DFT results

strontium thorium hydride (Sr₂Th₄H₁₃) (P3m1); derived from the RPA on the volume (on r²SCAN's orbitals); density by the RPA 7.38 g/cm³